Relaxed structures from a DFT study of these cases:
- tricarbonyl(trimethylenemethane)ruthenium adsorbed on a full inhibitor layer of p-toluidine (bound by toluidine → C7H8N* + ½ H2; 1.9 per nm²) on bare Ru(0001)
- the reaction Ru(tmm)(CO)3 → Ru(tmm)(CO)2* + CO* (Ru(tmm)(CO)3 = tricarbonyl(trimethylenemethane)ruthenium) at a full inhibitor layer of p-toluidine (bound by toluidine → C7H8N* + ½ H2; 1.9 per nm²) on bare Ru(0001)
- the reaction Ru(tmm)(CO)3 → C7H5O3Ru* + H* (by C-H scission; Ru(tmm)(CO)3 = tricarbonyl(trimethylenemethane)ruthenium) at a full inhibitor layer of p-toluidine (bound by toluidine → C7H8N* + ½ H2; 1.9 per nm²) on bare Ru(0001)
- the reaction [C7H8N]* + Ru(tmm)(CO)3 → [C7H8N]Ru(tmm)(CO)2* + CO (Ru(tmm)(CO)3 = tricarbonyl(trimethylenemethane)ruthenium) at a full inhibitor layer of p-toluidine (bound by toluidine → C7H8N* + ½ H2; 1.9 per nm²) on bare Ru(0001)
- tricarbonyl(trimethylenemethane)ruthenium adsorbed on a full inhibitor layer of p-toluidine (bound by toluidine → C7H8N* + ½ H2; 1.9 per nm²), less one molecule per cell, on bare Ru(0001)
- the reaction Ru(tmm)(CO)3 → Ru(tmm)(CO)2* + CO* (Ru(tmm)(CO)3 = tricarbonyl(trimethylenemethane)ruthenium) at a full inhibitor layer of p-toluidine (bound by toluidine → C7H8N* + ½ H2; 1.9 per nm²), less one molecule per cell, on bare Ru(0001)

They can include metastable forms and reference structures, such as a clean host or a free molecule. Learned potentials proposed many of the starting structures, and made any amorphous part.

A slab (C27H30N3O2Ru101), relaxed in r2SCAN+rVV10 with the first 50 atoms held:
163
Lattice="13.485 0 0 -6.7425 11.6784 0 0 0 27.5" pbc="T T F"
Ru 0 1.557 6
Ru 2.697 1.557 6
Ru 5.394 1.557 6
Ru 8.091 1.557 6
Ru 10.788 1.557 6
Ru -1.349 3.893 6
Ru 1.348 3.893 6
Ru 4.045 3.893 6
Ru 6.742 3.893 6
Ru 9.439 3.893 6
Ru -2.697 6.229 6
Ru 0 6.229 6
Ru 2.697 6.229 6
Ru 5.394 6.229 6
Ru 8.091 6.229 6
Ru -4.046 8.564 6
Ru -1.349 8.564 6
Ru 1.348 8.564 6
Ru 4.045 8.564 6
Ru 6.742 8.564 6
Ru -5.394 10.9 6
Ru -2.697 10.9 6
Ru 0 10.9 6
Ru 2.697 10.9 6
Ru 5.394 10.9 6
Ru 1.348 0.779 8.126
Ru 4.045 0.779 8.126
Ru 6.742 0.779 8.126
Ru 9.439 0.779 8.126
Ru 12.136 0.779 8.126
Ru 0 3.114 8.126
Ru 2.697 3.114 8.126
Ru 5.394 3.114 8.126
Ru 8.091 3.114 8.126
Ru 10.788 3.114 8.126
Ru -1.349 5.45 8.126
Ru 1.348 5.45 8.126
Ru 4.045 5.45 8.126
Ru 6.742 5.45 8.126
Ru 9.439 5.45 8.126
Ru -2.697 7.786 8.126
Ru 0 7.786 8.126
Ru 2.697 7.786 8.126
Ru 5.394 7.786 8.126
Ru 8.091 7.786 8.126
Ru -4.046 10.121 8.126
Ru -1.349 10.121 8.126
Ru 1.348 10.121 8.126
Ru 4.045 10.121 8.126
Ru 6.742 10.121 8.126
Ru 8.093 1.565 10.222
Ru -1.343 3.89 10.249
Ru 1.353 3.892 10.242
Ru 9.439 3.896 10.243
Ru 0.008 6.225 10.218
Ru -5.404 10.898 10.217
Ru -2.697 10.903 10.249
Ru 5.392 10.899 10.242
Ru 2.699 1.549 10.261
Ru -0.006 1.555 10.252
Ru 5.389 1.563 10.253
Ru 10.788 1.562 10.253
Ru 4.044 3.896 10.255
Ru 6.743 3.889 10.257
Ru -2.698 6.236 10.264
Ru 2.695 6.232 10.255
Ru 5.395 6.228 10.27
Ru 8.088 6.228 10.256
Ru -4.045 8.55 10.259
Ru -1.352 8.557 10.267
Ru 1.358 8.562 10.253
Ru 4.047 8.56 10.256
Ru 6.748 8.563 10.257
Ru 0.006 10.899 10.255
Ru 2.693 10.901 10.263
Ru 1.329 0.815 12.313
Ru 6.724 0.772 12.298
Ru 9.482 0.775 12.314
Ru 12.139 0.804 12.292
Ru -0.016 3.105 12.289
Ru 2.736 3.133 12.278
Ru 5.357 3.149 12.304
Ru 10.815 3.1 12.289
Ru -1.37 5.42 12.289
Ru 4.084 5.445 12.302
Ru 6.73 5.475 12.302
Ru 9.397 5.467 12.281
Ru 8.084 7.732 12.314
Ru 0.002 7.797 12.299
Ru 2.749 7.794 12.309
Ru 5.376 7.753 12.303
Ru -4.03 10.108 12.277
Ru -1.348 10.12 12.286
Ru 4.054 10.081 12.279
Ru 4.04 0.794 12.352
Ru 8.104 3.145 12.371
Ru 1.383 5.415 12.387
Ru -2.711 7.772 12.394
Ru 1.371 10.112 12.353
Ru 6.711 10.11 12.362
C -5.333 9.525 14.341
C 2.617 0.031 14.415
C 8.158 0.024 14.428
C 6.882 0.706 14.418
C 6.849 2.144 14.386
C 9.289 2.25 14.427
C 0.128 4.784 14.38
C -1.186 5.399 14.415
C 1.187 6.982 14.381
C -0.094 7.641 14.418
C -4.092 10.264 14.376
C -6.618 11.598 14.425
C 1.336 0.7 14.461
N 3.804 0.701 14.467
C 9.373 0.81 14.46
C 8.037 2.953 14.521
C 1.332 5.555 14.53
C -1.292 6.833 14.456
C 6.87 10.162 14.51
N 1.42 10.339 14.472
H 8.21 8.469 14.626
H 12.69 0.428 14.727
H 5.906 2.619 14.671
H 10.186 2.8 14.722
H 0.175 3.735 14.686
H -3.225 6.74 14.72
N -2.504 7.46 14.658
H 2.055 7.588 14.659
H 2.346 10.009 14.749
H 6.021 0.183 14.817
H 3.643 1.665 14.762
H -0.133 8.642 14.831
H -3.217 9.777 14.791
H 10.262 0.353 14.885
H 1.3 1.696 14.892
H -1.999 4.827 14.85
H 3.425 5.521 15.043
H 5.752 8.394 15.025
H 4.798 9.88 15.016
H 2.641 3.94 15.083
H 7.064 4.802 15.05
H 8.826 4.879 15.08
C 7.967 4.236 15.302
C 2.495 5.003 15.303
C 5.779 9.462 15.271
H 5.939 9.565 16.349
H 7.963 4.032 16.379
H 2.325 5.113 16.382
H -0.42 6.016 16.822
H -2.772 5.182 16.899
Ru -2.496 8.057 16.902
C -1.605 9.715 16.881
O -1.044 10.71 17.036
C -4.201 8.793 17.103
O -5.215 9.24 17.434
C -0.707 6.784 17.529
C -2.998 5.974 17.606
H 0.101 7.359 17.967
H 9.539 5.886 18.123
C -1.91 6.618 18.272
C -2.291 7.768 19.046
H -1.512 8.366 19.503
H -3.235 7.747 19.579

A slab (C28H30N3O3Ru101), relaxed in r2SCAN+rVV10 with the first 50 atoms held:
165
Lattice="13.485 0 0 -6.7425 11.6784 0 0 0 27.5" pbc="T T F"
Ru 0 1.557 6
Ru 2.697 1.557 6
Ru 5.394 1.557 6
Ru 8.091 1.557 6
Ru 10.788 1.557 6
Ru -1.349 3.893 6
Ru 1.348 3.893 6
Ru 4.045 3.893 6
Ru 6.742 3.893 6
Ru 9.439 3.893 6
Ru -2.697 6.229 6
Ru 0 6.229 6
Ru 2.697 6.229 6
Ru 5.394 6.229 6
Ru 8.091 6.229 6
Ru -4.046 8.564 6
Ru -1.349 8.564 6
Ru 1.348 8.564 6
Ru 4.045 8.564 6
Ru 6.742 8.564 6
Ru -5.394 10.9 6
Ru -2.697 10.9 6
Ru 0 10.9 6
Ru 2.697 10.9 6
Ru 5.394 10.9 6
Ru 1.348 0.779 8.126
Ru 4.045 0.779 8.126
Ru 6.742 0.779 8.126
Ru 9.439 0.779 8.126
Ru 12.136 0.779 8.126
Ru 0 3.114 8.126
Ru 2.697 3.114 8.126
Ru 5.394 3.114 8.126
Ru 8.091 3.114 8.126
Ru 10.788 3.114 8.126
Ru -1.349 5.45 8.126
Ru 1.348 5.45 8.126
Ru 4.045 5.45 8.126
Ru 6.742 5.45 8.126
Ru 9.439 5.45 8.126
Ru -2.697 7.786 8.126
Ru 0 7.786 8.126
Ru 2.697 7.786 8.126
Ru 5.394 7.786 8.126
Ru 8.091 7.786 8.126
Ru -4.046 10.121 8.126
Ru -1.349 10.121 8.126
Ru 1.348 10.121 8.126
Ru 4.045 10.121 8.126
Ru 6.742 10.121 8.126
Ru 8.089 1.573 10.218
Ru 10.782 1.562 10.241
Ru -1.337 3.889 10.242
Ru 1.347 3.897 10.237
Ru 4.034 3.897 10.243
Ru 9.437 3.899 10.246
Ru -2.696 6.228 10.246
Ru 0.001 6.216 10.233
Ru 5.384 6.219 10.213
Ru -1.339 8.545 10.237
Ru -4.042 8.566 10.247
Ru 1.355 8.573 10.249
Ru -2.704 10.904 10.224
Ru 0.011 10.911 10.247
Ru 5.398 10.898 10.219
Ru 0.008 1.565 10.258
Ru 2.707 1.567 10.266
Ru 5.385 1.571 10.253
Ru 6.741 3.892 10.262
Ru 2.702 6.232 10.251
Ru 8.081 6.22 10.27
Ru 4.072 8.574 10.271
Ru 6.742 8.581 10.261
Ru -5.406 10.898 10.265
Ru 2.699 10.906 10.271
Ru -1.321 10.111 12.237
Ru 1.349 0.834 12.294
Ru 6.723 0.782 12.286
Ru 9.444 0.796 12.313
Ru 12.152 0.839 12.286
Ru -0.001 3.128 12.28
Ru 2.712 3.146 12.307
Ru 5.355 3.124 12.313
Ru 10.77 3.112 12.266
Ru 9.414 5.448 12.276
Ru 6.716 5.469 12.312
Ru -2.667 7.805 12.306
Ru 0.021 7.774 12.281
Ru 2.723 7.811 12.271
Ru 8.174 7.768 12.324
Ru -4.004 10.173 12.292
Ru 4.029 0.72 12.378
Ru 8.09 3.154 12.385
Ru -1.392 5.388 12.379
Ru 1.365 5.444 12.398
Ru 4.035 5.468 12.356
Ru 5.39 7.811 12.37
Ru 1.359 10.116 12.35
Ru 4.069 10.117 12.374
Ru 6.82 10.105 12.514
H 4.012 2.3 13.376
C 5.137 6.327 13.837
C 5.326 11.034 13.833
N -3.195 11.052 14.048
H 6.097 5.716 14.101
C 7.329 8.868 14.065
H 1.01 0.252 14.291
C 8.048 0.052 14.42
O 12.159 0.509 14.365
C 6.815 0.8 14.415
C 9.298 0.774 14.449
C 6.869 2.241 14.43
C 9.306 2.21 14.41
C -0.582 4.619 14.43
C -1.378 7 14.409
C -0.007 7.449 14.408
N -2.378 7.936 14.395
H -2.463 10.414 14.379
C 0.802 5.052 14.547
C -1.652 5.577 14.497
C 1.037 6.444 14.499
H 2.981 8.073 14.497
O 8.26 8.183 14.481
N 1.27 10.366 14.476
C 8.096 2.979 14.551
H 10.241 2.695 14.705
H 5.959 2.759 14.734
H -0.806 3.596 14.737
Ru 5.462 9.213 14.731
H 5.935 0.318 14.821
H -3.248 7.578 14.784
H 0.181 8.434 14.829
H 2.187 10.032 14.778
H 10.157 0.273 14.869
H 1.79 3.158 14.918
H -2.628 5.274 14.861
H 1.982 6.748 14.912
H 8.768 5.007 14.96
C 4.873 7.108 15.052
C 1.652 0.442 15.163
H 2.787 4.587 15.223
C -3.799 11.597 15.195
C 1.776 4.184 15.297
C 3.758 8.007 15.254
C 8.124 4.23 15.387
H 7.124 4.655 15.474
H 6.871 6.936 15.89
C 5.89 7.376 16.008
H 0.068 1.397 16.218
C 1.085 1.026 16.282
H 3.4 8.157 16.269
H 8.479 4 16.398
H 1.496 4.133 16.358
C 5.563 10.121 16.376
C -3.104 11.641 16.408
H -2.11 11.21 16.471
H 5.598 7.623 17.021
O 5.609 10.654 17.395
C 3.064 0.549 17.528
C 1.782 1.098 17.488
H 3.624 0.572 18.457
H 0.643 2.635 18.476
C 1.138 1.688 18.706
H 0.371 1.015 19.101
H 1.867 1.868 19.496

A slab (C28H30N3O3Ru101), relaxed in r2SCAN+rVV10 with the first 50 atoms held:
165
Lattice="13.485 0 0 -6.7425 11.6784 0 0 0 27.5" pbc="T T F"
Ru 0 1.557 6
Ru 2.697 1.557 6
Ru 5.394 1.557 6
Ru 8.091 1.557 6
Ru 10.788 1.557 6
Ru -1.349 3.893 6
Ru 1.348 3.893 6
Ru 4.045 3.893 6
Ru 6.742 3.893 6
Ru 9.439 3.893 6
Ru -2.697 6.229 6
Ru 0 6.229 6
Ru 2.697 6.229 6
Ru 5.394 6.229 6
Ru 8.091 6.229 6
Ru -4.046 8.564 6
Ru -1.349 8.564 6
Ru 1.348 8.564 6
Ru 4.045 8.564 6
Ru 6.742 8.564 6
Ru -5.394 10.9 6
Ru -2.697 10.9 6
Ru 0 10.9 6
Ru 2.697 10.9 6
Ru 5.394 10.9 6
Ru 1.348 0.779 8.126
Ru 4.045 0.779 8.126
Ru 6.742 0.779 8.126
Ru 9.439 0.779 8.126
Ru 12.136 0.779 8.126
Ru 0 3.114 8.126
Ru 2.697 3.114 8.126
Ru 5.394 3.114 8.126
Ru 8.091 3.114 8.126
Ru 10.788 3.114 8.126
Ru -1.349 5.45 8.126
Ru 1.348 5.45 8.126
Ru 4.045 5.45 8.126
Ru 6.742 5.45 8.126
Ru 9.439 5.45 8.126
Ru -2.697 7.786 8.126
Ru 0 7.786 8.126
Ru 2.697 7.786 8.126
Ru 5.394 7.786 8.126
Ru 8.091 7.786 8.126
Ru -4.046 10.121 8.126
Ru -1.349 10.121 8.126
Ru 1.348 10.121 8.126
Ru 4.045 10.121 8.126
Ru 6.742 10.121 8.126
Ru 8.089 1.573 10.217
Ru 10.781 1.562 10.24
Ru -1.337 3.888 10.242
Ru 1.347 3.897 10.237
Ru 4.034 3.897 10.243
Ru 9.437 3.899 10.246
Ru -2.696 6.229 10.247
Ru 0.001 6.217 10.233
Ru 5.383 6.219 10.213
Ru -1.339 8.545 10.237
Ru -4.042 8.566 10.247
Ru 1.355 8.573 10.249
Ru -2.704 10.904 10.224
Ru 0.011 10.911 10.247
Ru 5.398 10.898 10.219
Ru 0.008 1.565 10.258
Ru 2.707 1.567 10.266
Ru 5.385 1.571 10.253
Ru 6.74 3.892 10.261
Ru 2.703 6.232 10.251
Ru 8.081 6.22 10.27
Ru 4.072 8.574 10.271
Ru 6.742 8.581 10.262
Ru -5.406 10.897 10.266
Ru 2.698 10.906 10.271
Ru -1.321 10.111 12.237
Ru 1.349 0.833 12.296
Ru 6.724 0.782 12.286
Ru 9.444 0.796 12.314
Ru 12.152 0.838 12.285
Ru -0.001 3.128 12.281
Ru 2.712 3.148 12.308
Ru 5.355 3.124 12.313
Ru 10.769 3.112 12.266
Ru 9.415 5.448 12.276
Ru 6.716 5.469 12.311
Ru -2.667 7.805 12.307
Ru 0.02 7.775 12.281
Ru 2.723 7.81 12.272
Ru 8.174 7.768 12.324
Ru 1.359 10.117 12.35
Ru -4.004 10.174 12.293
Ru 4.029 0.719 12.376
Ru 8.089 3.154 12.384
Ru -1.391 5.387 12.378
Ru 1.365 5.445 12.397
Ru 4.036 5.468 12.356
Ru 5.389 7.811 12.37
Ru 4.068 10.116 12.373
Ru 6.819 10.105 12.514
H 4.014 2.302 13.374
C 5.138 6.327 13.838
C 5.325 11.032 13.833
N -3.195 11.054 14.048
H 6.098 5.716 14.1
C 7.33 8.869 14.066
H 1.007 0.235 14.281
C 8.047 0.053 14.42
O 12.156 0.507 14.363
C 6.815 0.804 14.415
C 9.298 0.773 14.45
C 6.872 2.245 14.43
C 9.309 2.208 14.41
C -0.577 4.62 14.427
C -1.38 6.998 14.408
C -0.01 7.451 14.408
N -2.382 7.932 14.396
H -2.462 10.419 14.383
C 8.1 2.98 14.55
C 0.807 5.057 14.544
C -1.649 5.574 14.496
C 1.036 6.451 14.497
H 2.983 8.075 14.499
O 8.261 8.184 14.482
N 1.266 10.367 14.475
H 10.246 2.691 14.704
H 5.963 2.764 14.734
H -0.797 3.596 14.734
Ru 5.463 9.213 14.731
H 5.933 0.323 14.819
H -3.252 7.572 14.784
H 0.174 8.437 14.829
H 2.182 10.031 14.779
H 10.155 0.269 14.869
H 1.809 3.17 14.912
H -2.623 5.268 14.863
H 1.98 6.757 14.911
H 8.772 5.01 14.955
C 1.649 0.45 15.148
C 4.875 7.108 15.053
H 2.792 4.606 15.23
C -3.8 11.61 15.188
C 1.783 4.193 15.296
C 3.76 8.007 15.256
C 8.13 4.232 15.384
H 7.131 4.656 15.474
H 6.874 6.935 15.888
C 5.893 7.375 16.007
H 0.056 1.399 16.195
C 1.077 1.041 16.262
H 3.403 8.158 16.271
H 8.49 4.003 16.394
H 1.497 4.136 16.354
C 5.563 10.124 16.374
C -3.109 11.666 16.404
H -2.118 11.229 16.476
H 5.603 7.623 17.021
O 5.605 10.661 17.392
C 3.054 0.579 17.517
C 1.771 1.129 17.468
H 3.608 0.604 18.45
H 0.07 1.6 18.69
C 1.147 1.776 18.667
H 1.301 2.86 18.658
H 1.575 1.395 19.595

A slab (C21H22N2O3Ru101), relaxed in r2SCAN+rVV10 with the first 50 atoms held:
149
Lattice="13.485 0 0 -6.7425 11.6784 0 0 0 25" pbc="T T F"
Ru 0 1.557 6
Ru 2.697 1.557 6
Ru 5.394 1.557 6
Ru 8.091 1.557 6
Ru 10.788 1.557 6
Ru -1.349 3.893 6
Ru 1.348 3.893 6
Ru 4.045 3.893 6
Ru 6.742 3.893 6
Ru 9.439 3.893 6
Ru -2.697 6.229 6
Ru 0 6.229 6
Ru 2.697 6.229 6
Ru 5.394 6.229 6
Ru 8.091 6.229 6
Ru -4.046 8.564 6
Ru -1.349 8.564 6
Ru 1.348 8.564 6
Ru 4.045 8.564 6
Ru 6.742 8.564 6
Ru -5.394 10.9 6
Ru -2.697 10.9 6
Ru 0 10.9 6
Ru 2.697 10.9 6
Ru 5.394 10.9 6
Ru 1.348 0.779 8.126
Ru 4.045 0.779 8.126
Ru 6.742 0.779 8.126
Ru 9.439 0.779 8.126
Ru 12.136 0.779 8.126
Ru 0 3.114 8.126
Ru 2.697 3.114 8.126
Ru 5.394 3.114 8.126
Ru 8.091 3.114 8.126
Ru 10.788 3.114 8.126
Ru -1.349 5.45 8.126
Ru 1.348 5.45 8.126
Ru 4.045 5.45 8.126
Ru 6.742 5.45 8.126
Ru 9.439 5.45 8.126
Ru -2.697 7.786 8.126
Ru 0 7.786 8.126
Ru 2.697 7.786 8.126
Ru 5.394 7.786 8.126
Ru 8.091 7.786 8.126
Ru -4.046 10.121 8.126
Ru -1.349 10.121 8.126
Ru 1.348 10.121 8.126
Ru 4.045 10.121 8.126
Ru 6.742 10.121 8.126
Ru -0.013 1.561 10.227
Ru 2.694 1.561 10.244
Ru 5.385 1.564 10.246
Ru 8.08 1.564 10.222
Ru 10.777 1.562 10.242
Ru -1.346 3.882 10.235
Ru 1.348 3.893 10.25
Ru 9.437 3.886 10.249
Ru 0.01 6.224 10.217
Ru 8.081 6.231 10.238
Ru -4.054 8.551 10.246
Ru -5.402 10.901 10.217
Ru 4.043 3.904 10.261
Ru 6.738 3.887 10.258
Ru -2.696 6.231 10.25
Ru 2.697 6.232 10.251
Ru 5.396 6.224 10.265
Ru -1.347 8.56 10.259
Ru 1.356 8.565 10.256
Ru 4.038 8.562 10.267
Ru 6.753 8.584 10.263
Ru -2.696 10.899 10.252
Ru 0.002 10.898 10.268
Ru 2.691 10.905 10.269
Ru 5.411 10.89 10.269
Ru 1.34 0.828 12.295
Ru 3.963 0.794 12.314
Ru 6.709 0.78 12.309
Ru 9.467 0.785 12.31
Ru 12.138 0.812 12.308
Ru 0.008 3.108 12.274
Ru 2.739 3.107 12.284
Ru 5.349 3.136 12.309
Ru 10.786 3.123 12.277
Ru -1.355 5.397 12.286
Ru 4.079 5.44 12.298
Ru 6.728 5.443 12.29
Ru 9.42 5.445 12.265
Ru -2.707 7.74 12.343
Ru 0.008 7.783 12.297
Ru 2.72 7.783 12.302
Ru 5.378 7.791 12.326
Ru -3.99 10.073 12.307
Ru -1.361 10.125 12.322
Ru 4.035 10.108 12.278
Ru 8.086 3.14 12.361
Ru 1.38 5.416 12.391
Ru 8.097 7.757 12.357
Ru 1.368 10.115 12.355
Ru 6.746 10.075 12.488
C 0.173 0.525 14.067
H 5.337 8.08 14.223
C 5.776 9.143 14.219
C -3.072 10.404 14.196
C 8.174 0.025 14.428
C 6.91 0.737 14.434
C 6.914 2.176 14.413
C 9.361 2.217 14.402
C 0.171 4.741 14.428
C -1.147 5.34 14.434
C -1.283 6.777 14.407
C 1.195 6.954 14.4
N -2.508 7.383 14.423
C -0.093 7.601 14.418
C 9.406 0.78 14.453
O 12.591 0.958 14.491
C 8.124 2.952 14.509
C 1.362 5.53 14.547
C 7.886 7.881 14.499
O -1.914 10.191 14.493
N 1.42 10.338 14.473
Ru -4.843 11.263 14.471
H 5.987 2.673 14.709
H 10.278 2.741 14.684
H 0.244 3.692 14.727
H -3.217 6.686 14.656
H 2.056 7.572 14.675
H 5.05 9.784 14.733
H 2.347 10.006 14.744
H 10.3 0.304 14.845
H 7.32 6.985 14.778
H -0.165 8.608 14.812
C 7.094 9.074 14.83
H 6.061 0.22 14.86
H -1.966 4.765 14.857
H 8.934 4.892 14.984
H 3.475 5.504 14.976
H 8.849 7.906 15.004
H 2.697 3.916 15.059
H 7.171 4.793 15.064
C 8.096 4.246 15.271
C 2.557 4.981 15.272
C 2.54 0.678 15.835
C 7.523 9.996 15.842
H 6.739 10.585 16.312
H 8.156 4.066 16.351
H 2.431 5.095 16.356
H -5.24 9.588 16.543
O 2.96 1.406 16.628

A slab (C21H22N2O3Ru101), relaxed in r2SCAN+rVV10 with the first 50 atoms held:
149
Lattice="13.485 0 0 -6.7425 11.6784 0 0 0 25" pbc="T T F"
Ru 0 1.557 6
Ru 2.697 1.557 6
Ru 5.394 1.557 6
Ru 8.091 1.557 6
Ru 10.788 1.557 6
Ru -1.349 3.893 6
Ru 1.348 3.893 6
Ru 4.045 3.893 6
Ru 6.742 3.893 6
Ru 9.439 3.893 6
Ru -2.697 6.229 6
Ru 0 6.229 6
Ru 2.697 6.229 6
Ru 5.394 6.229 6
Ru 8.091 6.229 6
Ru -4.046 8.564 6
Ru -1.349 8.564 6
Ru 1.348 8.564 6
Ru 4.045 8.564 6
Ru 6.742 8.564 6
Ru -5.394 10.9 6
Ru -2.697 10.9 6
Ru 0 10.9 6
Ru 2.697 10.9 6
Ru 5.394 10.9 6
Ru 1.348 0.779 8.126
Ru 4.045 0.779 8.126
Ru 6.742 0.779 8.126
Ru 9.439 0.779 8.126
Ru 12.136 0.779 8.126
Ru 0 3.114 8.126
Ru 2.697 3.114 8.126
Ru 5.394 3.114 8.126
Ru 8.091 3.114 8.126
Ru 10.788 3.114 8.126
Ru -1.349 5.45 8.126
Ru 1.348 5.45 8.126
Ru 4.045 5.45 8.126
Ru 6.742 5.45 8.126
Ru 9.439 5.45 8.126
Ru -2.697 7.786 8.126
Ru 0 7.786 8.126
Ru 2.697 7.786 8.126
Ru 5.394 7.786 8.126
Ru 8.091 7.786 8.126
Ru -4.046 10.121 8.126
Ru -1.349 10.121 8.126
Ru 1.348 10.121 8.126
Ru 4.045 10.121 8.126
Ru 6.742 10.121 8.126
Ru 2.693 1.553 10.212
Ru 5.402 1.568 10.233
Ru 8.093 1.562 10.231
Ru 10.8 1.554 10.247
Ru 0.008 6.224 10.225
Ru 8.098 6.22 10.249
Ru 6.738 8.551 10.228
Ru -5.401 10.914 10.245
Ru -2.694 10.889 10.243
Ru 0.002 10.9 10.245
Ru 5.378 10.897 10.213
Ru 0.015 1.544 10.266
Ru -1.341 3.879 10.251
Ru 1.348 3.891 10.267
Ru 4.042 3.902 10.253
Ru 6.739 3.888 10.251
Ru 9.445 3.894 10.254
Ru -2.689 6.234 10.261
Ru 2.692 6.232 10.259
Ru 5.392 6.227 10.265
Ru -4.05 8.557 10.258
Ru -1.348 8.558 10.251
Ru 1.356 8.572 10.253
Ru 4.048 8.564 10.267
Ru 2.702 10.912 10.264
Ru 4.03 0.764 12.279
Ru 6.687 0.78 12.319
Ru 9.456 0.793 12.318
Ru 0.005 3.12 12.293
Ru 2.719 3.1 12.299
Ru 10.774 3.141 12.281
Ru 5.383 3.151 12.293
Ru -1.361 5.422 12.326
Ru 9.42 5.445 12.27
Ru 4.072 5.453 12.299
Ru 6.722 5.452 12.291
Ru -2.723 7.793 12.344
Ru 0.009 7.821 12.307
Ru 2.744 7.813 12.306
Ru 5.362 7.761 12.29
Ru 8.07 7.752 12.317
Ru -4.01 10.123 12.273
Ru -1.38 10.124 12.27
Ru 4.052 10.101 12.292
Ru 6.714 10.12 12.345
Ru 1.409 0.815 12.437
Ru 8.105 3.14 12.391
Ru 1.359 5.443 12.368
Ru 1.376 10.138 12.351
Ru 12.203 0.785 12.523
H 3.874 1.001 14.144
C 2.779 1.36 14.105
C 7.35 9.34 14.07
C 12.097 1.587 14.192
H 2.838 2.455 14.332
C 8.034 0.065 14.429
C 6.713 0.651 14.442
C 6.571 2.084 14.391
C -1.44 7.029 14.429
C 1.05 7.174 14.38
C -0.228 7.821 14.422
C 9.187 0.933 14.463
C 8.993 2.37 14.493
C 7.705 2.972 14.542
C -0.017 4.98 14.473
C -1.323 5.585 14.478
C 1.199 5.742 14.524
N -2.626 7.702 14.457
O 7.728 8.269 14.509
N 1.406 10.383 14.468
Ru -6.334 11.251 14.639
H 5.598 2.497 14.673
H -3.398 7.102 14.748
H 1.912 7.782 14.665
H 2.358 10.138 14.744
H 5.908 0.036 14.833
H 9.827 2.968 14.845
H 0.035 3.941 14.786
H -0.279 8.839 14.79
H 10.07 0.528 14.944
H 6.631 4.818 14.89
H -2.149 5.013 14.891
H 3.295 5.707 15.038
H -3.655 10.401 14.977
H 8.381 4.935 15.114
O 11.891 2.191 15.182
C 2.153 0.676 15.269
H 2.463 4.168 15.288
C 7.516 4.282 15.257
C 2.353 5.249 15.358
C -4.382 10.967 15.559
H 0.77 2.265 15.729
C 1.097 1.268 15.987
C 6.043 10.74 16.048
H 7.386 4.116 16.334
H 2.189 5.505 16.412
H -4.49 10.633 16.584
O 5.292 10.441 16.871
H 0.902 0.956 17.005
